Computed values

When the (1 0 0) surface plane of monoclinic Pd2TeSe2S [P21] (d_slab = 6.1 Å) is calculated with rev-vdW-DF2 (remark: doubtful: it includes the strain energy of another functional's geometry), the surface energy is 0.56 J/m2.
We ran DFT (r2SCAN) on a Br_Se center (next to 1 Cd, 2 Pb and 3 Sn) in monoclinic Sn2CdPbSe4 [P2/m] (1 in every 16 substituted) (remark: doubtful: the cells may differ in a second way, such as a distortion that only some of them made, so their differences needn't come from the stated change) and found that its lattice constant a is 7.354 Å, its lattice constant b is 4.308 Å, its lattice constant c is 7.406 Å, its mean distance from the doped site to its 6 nearest neighbours is 3.173 Å and its change in volume per atom is 2.874 %.